Computed values

Hg4SSe3 (R3m) | Stillinger-Weber (force field) | lowest zone-centre optic mode frequency (negative when imaginary): 32.07 cm⁻¹
yttrium scandium phosphide (Y₃ScP₄) (#221) | r2SCAN | ρ: 4.111 g cm⁻³ | mean distance to the closest neighbouring atom: 2.802 Å | a: 5.603 Å | average bond length from Sc to its 6 closest atoms: 2.802 Å | average bond length from Y to its 6 closest atoms: 2.802 Å